DFT results

WLuBa2O6 [I4/mmm] by r2SCAN+U -> G-modulus 79 GPa, Young's modulus E 204 GPa
Nb$_{2}$Hf$_{4}$N$_{5}$ [R$\bar{3}$m, rhombohedral] by r²SCAN -> G-modulus 90 GPa, Young's modulus E 242 GPa